Simulation summary

1. clean Si(001)-(2×1) surface, band of the Si-H stretch of SiH bonded to three Si (one mode per cell) at the reacting site after the step Ge2H6(g) → Ge2H5* + H* (at neighbouring atoms of two dimers in one row (bare Si and bare Si)), 2.4 nm² cell: DFT (PBEsol) (remark: not checked against measurements; the product may have lower forms) infrared intensity I_⊥ (per cell, field perpendicular to the surface plane) 12 km/mol
2. α-cristobalite SiO2(101) with 4.9 single silanols per nm², band of the skeletal bend at Mo bonded to five C and O (mixed with the skeletal bend at C bonded to Mo and O; one mode per cell) at the reacting site after the step Mo(CO)6 → Mo(CO)5* + CO, 1.6 nm² cell: DFT (PBEsol) (remark: not checked against measurements; the product may have lower forms; rough, from few k-points) absolute IR intensity A per cell (E ∥ surface, both directions summed) 9.1 km/mol